formula	space group	case	method	ballistic conductance per unit area across the (001) plane [×10¹⁵ S/m²]	ballistic conductance per unit area across the (100) plane [×10¹⁵ S/m²]	ballistic conductance per unit area across the (010) plane [×10¹⁵ S/m²]	ballistic conductance per unit area across the (110) plane [×10¹⁵ S/m²]	ballistic conductance per unit area across the (101) plane [×10¹⁵ S/m²]	ballistic conductance per unit area across the (011) plane [×10¹⁵ S/m²]
orthorhombic InLa2Ni2	Pbam	r2SCAN cell and atomic positions, with b > a > c	PBEsol	0.438	0.265	0.318	0.284	0.410	0.437
orthorhombic PbSr	Cmcm	r2SCAN cell and atomic positions, with b > a > c	HSE06	0.233	0.195	0.139	0.195	0.226	0.223